Simulation summary

InAl3Ga3P4Sb3 (space group Cm) by DFT (LDA) (remark: doubtful: it includes the strain energy of another functional's geometry) => excess enthalpy over a mechanical mixture of Cm InGa₆P₄Sb₃ and Cm InAl₆P₄Sb₃ 1.820 meV/atom